Simulation summary

When ilmenite-type manganese metastannate (R-3) (at a pressure of 3 GPa) is calculated with DFT-PBEsol, the volume strain εV is -1.859 %.
When ScCdInO4 (R3m) (at a pressure of 7.5 GPa) is calculated with DFT-PBEsol, the volume strain εV is -4.515 %.
We ran DFT-PBEsol on niobium phosphide (NbP) (I41md) (at a pressure of 2.5 GPa) and found that its volume strain εV is -1.242 %.
When yttrium orthoaluminate (YAlO3) (R32) (at a pressure of 6 GPa) is calculated with DFT-PBEsol, the volume strain εV is -3.114 %.
We ran DFT-r2SCAN on SrZn2Ge2 (I4/mmm) (at a pressure of 0.5 GPa) and found that its volume strain εV is -0.753 %.
We ran DFT (LDA) on IrPt2NiSi2 (R-3m) (at 8 GPa) and found that its volume strain εV is -3.849 %.
When niobium nitride (NbN) (P63mc) (at a pressure of 9 GPa) is calculated with DFT-PBEsol, the volume strain εV is -3.568 %.
When 2H-YCuO2 (P63/mmc) (at a pressure of 3 GPa) is calculated with DFT-PBE, the volume strain εV is -2.489 %.